lithium tantalate (R-3c, No. 167); DFT-HSE06; energy of formation: -2.79 eV per atom [experiment: LiTaO3 (hexagonal, R3c): formation enthalpy -1419.2 kJ/mol, or -2.9418 eV/atom (298 K)]
NbCaB4 (P6/mmm, No. 191); DFT-PBEsol; energy of formation: -0.53 eV per atom